First-principles data

HfZr<sub>2</sub>Zn<sub>3</sub>(110) (P4/mmm, No. 123) (4.6 Å thin film) was studied in r2SCAN (remark: doubtful: the cell's symmetry or starting geometry may have kept it from a lower structure), where its average distance from each atom to its closest neighbor equals 2.791 Å, its geometric slab thickness excluding atomic radii equals 2.956 Å and its separation of the closest pair of atoms equals 2.772 Å.
A (001)-cut slab of CaIn<sub>2</sub>Ir<sub>4</sub>Ge<sub>4</sub> (~13 Å thick, indexed on the ordered crystal's axes, outermost Ge replaced by Pb) was studied in PBEsol, where its average distance from each atom to its closest neighbor equals 2.544 Å, its thickness excluding van der Waals radii equals 13.14 Å and its d<sub>NN</sub> between a substituted site and the rest of the film equals 2.809 Å.
Within r2SCAN, Pb<sub>2</sub>Cd<sub>2</sub>SnSe<sub>5</sub>(11-20) (R-3m, No. 166) (4.2 Å thin film) is found to have an average distance from each atom to its closest neighbor of 2.704 Å, a geometric slab thickness excluding atomic radii of 2.138 Å and a separation of the closest pair of atoms of 2.658 Å.
Within r2SCAN, the (100) orthorhombic Ta2NbWRu2 surface (No. 65) (8.9-Å-thick slab) is found to have an average distance from each atom to its closest neighbor of 2.677 Å, a geometric slab thickness excluding atomic radii of 6.763 Å and a separation of the closest pair of atoms of 2.576 Å.
Within r2SCAN, Ca<sub>2</sub>PtPd(110) (Fm-3m, No. 225) (7.3 Å thin film) is found to have an average distance from each atom to its closest neighbor of 2.939 Å, a geometric slab thickness excluding atomic radii of 5.016 Å and a separation of the closest pair of atoms of 2.865 Å.
Within r2SCAN, the (110) surface of Ti2TaFe (P4/mmm) (6.3 Å film) is found to have an average distance from each atom to its closest neighbor of 2.537 Å, a geometric slab thickness excluding atomic radii of 4.229 Å and a separation of the closest pair of atoms of 2.384 Å.
TiTa<sub>2</sub>NbC<sub>4</sub>(110) (P4mm, No. 99) (11.0 Å thin film) was studied in r2SCAN, where its average distance from each atom to its closest neighbor equals 2.144 Å, its geometric slab thickness excluding atomic radii equals 9.047 Å and its separation of the closest pair of atoms equals 2.077 Å.
HfVO<sub>4</sub>(100) (C2/m, No. 12) (12.1 Å thin film) was studied in HSE06, where its average distance from each atom to its closest neighbor equals 1.855 Å, its geometric slab thickness excluding atomic radii equals 10.32 Å and its separation of the closest pair of atoms equals 1.621 Å.
Co<sub>2</sub>Pt<sub>2</sub>Ni<sub>3</sub>(100) (C2/m, No. 12) (8.0 Å thin film) was studied in PBEsol, where its average distance from each atom to its closest neighbor equals 2.472 Å, its geometric slab thickness excluding atomic radii equals 7.085 Å and its separation of the closest pair of atoms equals 2.445 Å.
Within r2SCAN, SrAg<sub>3</sub>Ga(100) (I4mm, No. 107) (4.7 Å thin film) is found to have an average distance from each atom to its closest neighbor of 2.694 Å, a geometric slab thickness excluding atomic radii of 2.631 Å and a separation of the closest pair of atoms of 2.552 Å.
The (110) surface of CoPtSi (F-43m) (5.8 Å film) was studied in PBEsol, where its average distance from each atom to its closest neighbor equals 2.333 Å, its geometric slab thickness excluding atomic radii equals 3.882 Å and its separation of the closest pair of atoms equals 2.307 Å.
The (100) surface of Nb2CN (Imm2) (4.5 Å film) was studied in r2SCAN, where its average distance from each atom to its closest neighbor equals 2.094 Å, its geometric slab thickness excluding atomic radii equals 2.778 Å and its separation of the closest pair of atoms equals 2.020 Å.
Hf<sub>6</sub>CuTe<sub>2</sub>(10-10) (P-62m, No. 189) (19.5 Å thin film) was studied in r2SCAN, where its average distance from each atom to its closest neighbor equals 2.790 Å, its geometric slab thickness excluding atomic radii equals 17.76 Å and its separation of the closest pair of atoms equals 2.589 Å.
Within HSE06, Tl<sub>3</sub>OAt(11-20) (P6<sub>3</sub>/mmc, No. 194) (10.8 Å thin film) is found to have an average distance from each atom to its closest neighbor of 2.752 Å, a geometric slab thickness excluding atomic radii of 10.59 Å and a separation of the closest pair of atoms of 2.486 Å.
ordered Mg<sub>0.5</sub>Zn<sub>0.5</sub>SiO<sub>3</sub>(001) (C2/c, No. 15) (5.0 Å thin film) was studied in HSE06, where its average distance from each atom to its closest neighbor equals 1.692 Å, its geometric slab thickness excluding atomic radii equals 3.737 Å and its separation of the closest pair of atoms equals 1.587 Å.
Within r2SCAN, PtPd<sub>2</sub>Cu(110) (Cmcm, No. 63) (10.8 Å thin film) is found to have an average distance from each atom to its closest neighbor of 2.630 Å, a geometric slab thickness excluding atomic radii of 9.286 Å and a separation of the closest pair of atoms of 2.594 Å.
Within PBEsol, a (001)-cut slab of AuIn (thickness ~13 Å, Ag replacing the outermost In atoms) is found to have an average distance from each atom to its closest neighbor of 2.762 Å, a thickness excluding van der Waals radii of 10.41 Å and a d<sub>NN</sub> between a substituted site and the rest of the film of 2.786 Å.
IrRhAl<sub>4</sub>(010) (C2/m, No. 12) (7.1 Å thin film) was studied in r2SCAN, where its average distance from each atom to its closest neighbor equals 2.530 Å, its geometric slab thickness excluding atomic radii equals 5.311 Å and its separation of the closest pair of atoms equals 2.491 Å.
The (11-20) surface of Fe4Ni3 (R3m) (3.7 Å film) was studied in r2SCAN, where its average distance from each atom to its closest neighbor equals 2.358 Å, its geometric slab thickness excluding atomic radii equals 2.462 Å and its separation of the closest pair of atoms equals 2.239 Å.
V<sub>7</sub>W<sub>2</sub>Mo<sub>2</sub>(100) (C2/m, No. 12) (16.2 Å thin film) was studied in r2SCAN, where its average distance from each atom to its closest neighbor equals 2.541 Å, its geometric slab thickness excluding atomic radii equals 15.59 Å and its separation of the closest pair of atoms equals 2.324 Å.
Ti<sub>2</sub>Nb<sub>2</sub>C<sub>3</sub>(001) (C2/m, No. 12) (5.3 Å thin film) was studied in r2SCAN, where its average distance from each atom to its closest neighbor equals 2.104 Å, its geometric slab thickness excluding atomic radii equals 3.619 Å and its separation of the closest pair of atoms equals 2.051 Å.
Within PBEsol, RhCo<sub>4</sub>Ga<sub>5</sub>(110) (P4/mmm, No. 123) (4.1 Å thin film) is found to have an average distance from each atom to its closest neighbor of 2.477 Å, a geometric slab thickness excluding atomic radii of 2.515 Å and a separation of the closest pair of atoms of 2.458 Å.
Within PBEsol, USbTe(100) (P4/nmm, No. 129) (10.6 Å thin film) is found to have an average distance from each atom to its closest neighbor of 3.039 Å, a geometric slab thickness excluding atomic radii of 8.699 Å and a separation of the closest pair of atoms of 2.982 Å.
Within HSE06+D3, an atomically thin sheet of La<sub>2</sub>SeF<sub>2</sub>Cl<sub>2</sub> (R-3m, No. 166) (2 monolayers) is found to have an average distance from each atom to its closest neighbor of 2.680 Å, a thickness excluding van der Waals radii of 18.08 Å and an avg. interlayer spacing of 10.45 Å.
Within r2SCAN, RhCo(110) (I4<sub>1</sub>/amd, No. 141) (9.0 Å thin film) is found to have an average distance from each atom to its closest neighbor of 2.491 Å, a geometric slab thickness excluding atomic radii of 7.544 Å and a separation of the closest pair of atoms of 2.442 Å.
Nb<sub>2</sub>CrMn(110) (Fm-3m, No. 225) (4.3 Å thin film) was studied in r2SCAN, where its average distance from each atom to its closest neighbor equals 2.628 Å, its geometric slab thickness excluding atomic radii equals 2.459 Å and its separation of the closest pair of atoms equals 2.620 Å.
Within HSE06, rubidium hexabromotellurate(101) (I4/m, No. 87) (18.6 Å thin film) is found to have an average distance from each atom to its closest neighbor of 2.896 Å, a geometric slab thickness excluding atomic radii of 15.98 Å and a separation of the closest pair of atoms of 2.678 Å.
YbPd<sub>2</sub>Si(010) (Pnma, No. 62) (6.9 Å thin film) was studied in r2SCAN, where its average distance from each atom to its closest neighbor equals 2.510 Å, its geometric slab thickness excluding atomic radii equals 5.960 Å and its separation of the closest pair of atoms equals 2.356 Å.
The (110) surface of TiVZn4 (P4/mmm) (5.8 Å film) was studied in PBEsol, where its average distance from each atom to its closest neighbor equals 2.552 Å, its geometric slab thickness excluding atomic radii equals 4.042 Å and its separation of the closest pair of atoms equals 2.376 Å.
RbVBr<sub>3</sub>(10-10) (P6<sub>3</sub>/mmc, No. 194) (6.3 Å thin film) was studied in r2SCAN, where its average distance from each atom to its closest neighbor equals 2.807 Å, its geometric slab thickness excluding atomic radii equals 4.166 Å and its separation of the closest pair of atoms equals 2.634 Å.
An atomically thin sheet of SnSSe (P6<sub>3</sub>mc, No. 186) (3 monolayers) was studied in r2SCAN+D3(BJ), where its average distance from each atom to its closest neighbor equals 2.627 Å, its thickness excluding van der Waals radii equals 15.30 Å and its avg. interlayer spacing equals 6.132 Å.
Within r2SCAN, the (11-20) surface of InGaO2 (R-3m) (9.0 Å film) is found to have an average distance from each atom to its closest neighbor of 2.004 Å, a geometric slab thickness excluding atomic radii of 7.635 Å and a separation of the closest pair of atoms of 1.842 Å.